DFT results

Li2NbO6Sb (R-3, #148), +2% uniaxial strain parallel to [11-20] by DFT (PBEsol) => energy relative to the unstrained cell 2.814 meV/atom, uniaxial stress, positive in tension 4.322 GPa
LiNbO3-type GeO3Zn, -2% (10-10) biaxial strain by DFT (PBE) => calculated smallest direct gap 1.548 eV
ordered Ta0.5Nb0.5P (Pc, #7), -0.75% (001) biaxial strain by DFT (PBEsol) => volume 15.4 Å³ per atom
Ge3SiO8 (C2), -0.8% biaxial strain in the (010) plane by HSE06@PBE => calculated smallest direct gap 5.498 eV
Al2SeS (P3m1), P3m1 order with 33% unlike pairs by r2SCAN+D4 (remark: doubtful: it includes the strain energy of another functional's geometry) => formation energy -0.92 eV per atom
WMo3 (Cmmm), -4.5% uniaxial strain along [010], other dimensions held by DFT (PBE) => density of states within about 0.2 eV of the Fermi level 0.602 states/eV per atom, mean Fermi velocity 7.486 10⁵ m/s
Co3NiSi8 (R-3m, #166), +2% (0001) biaxial strain by MACE-MPA-0 (machine-learned potential) => volume 13.4 Å³ per atom
AlCs2GaS4 (C2, #5), under biaxial strain of +2.4% in the (001) plane, other dimensions fixed by GW (G0W0 from PBEsol) => calculated band gap 4.86 eV
Al2Ni9Pd (P4/mmm, #123), under biaxial strain of -3% in the (001) plane, other dimensions fixed by DFT (PBE) => density of states within about 0.4 eV of the Fermi level 1.080 states/eV per atom, spin polarisation near the Fermi level -27.71 %, largest spin moment on one atom 0.389 μB, energy relative to the unstrained cell 28.64 meV/atom, mean in-plane stress, positive in tension -14.00 GPa
antifluorite Li2O, external pressure of 8 GPa by HSE06@PBE => calculated smallest direct gap 7.767 eV
α-Ga2O3 (R-3c) by DFT-LDA (remark: doubtful: it includes the strain energy of another functional's geometry) => formation energy -2.13 eV per atom; vs lab value: Ga2O3 (C2/m): formation enthalpy = -1080 kJ/mol, or -2.24 eV/atom (298 K)
HfMoN2 (P-3m1) by PET-MAD-S 1.6 (machine-learned potential) (remark: without LO-TO splitting) => highest zone-center phonon 492 cm⁻¹
alpha-cristobalite O2Si, external pressure of 3 GPa by PBE+D3(BJ)-ATM => electron effective mass 0.49 electron masses; vs lab value: O2Si (amorphous): electron mass = 0.5 m_e (film, tunnelling effective mass, thermally grown thin oxide, Fowler-Nordheim tunnelling)
Al3O6Sc (Cm, #8), +1.2% (100) biaxial strain by vdW-DF-cx (remark: doubtful) => electron effective mass 1.36 electron masses
FeO6Sr2Ti (Fm-3m, #225), +3% [110] uniaxial strain, lateral dimensions fixed by DFT (r2SCAN) (remark: doubtful) => density of states within about 0.2 eV of the Fermi level 0.143 states/eV per atom, spin polarisation near the Fermi level 99.95 %, largest spin moment on one atom 3.433 μB, energy relative to the unstrained cell -21.65 meV/atom
ordered Ge2.5Si0.5N4 (Pm, #6), +1% uniaxial strain parallel to [001] by MACE-MPA-0 (machine-learned potential) => energy relative to the unstrained cell 0.608 meV/atom, uniaxial stress, positive in tension 1.619 GPa
AsB4N3 (P-6m2, #187) by r2SCAN+D3(BJ) => calculated band gap 0.26 eV
BiTe (Fm-3m, #225) by WC => density of states within about 0.2 eV of the Fermi level 0.774 states/eV per atom, mean Fermi velocity 12.22 10⁵ m/s
B1 CHf, under biaxial strain of +2% in the (001) plane, other dimensions fixed by PBE+SOC => density of states within about 0.2 eV of the Fermi level 0.138 states/eV per atom
B3PSb2 (P3m1, #156), +2% (0001) biaxial strain by PBE+SOC => calculated smallest direct gap 0.605 eV
ordered ZnS0.5Se0.5 (P-4m2, #115), -1.5% (100) biaxial strain by DFT (PBEsol) => static dielectric constant 9.5
Hf2O6Zr (P-3m1, #164) by DFT (PBEsol) => electron effective mass 0.89 electron masses
ErPrFe2Ge4 (Immm) by DFT (PBE) => volume 18.3 Å³ per atom
Ge2NiPd (Pmc21, #26), -1.5% (001) biaxial strain by DFT (r2SCAN) => longest distance from Ge to its first shell of neighbours 2.889 Å, strain normal to the (001) plane 1.788 %